Crystal	Symmetry	Functional	Result
NaBiCd2Cl8	P2/m	r2SCAN+rVV10	ΔE(VB1–VB2) 0.27 eV
ZrFe4Sn	F-43m	DFT-r2SCAN	absorption cross section per unit volume of a small sphere in water from 400 to 700 nm 13 μm²/μm³; absorption cross section per unit volume of a small sphere in water from 700 to 1350 nm 3.1 μm²/μm³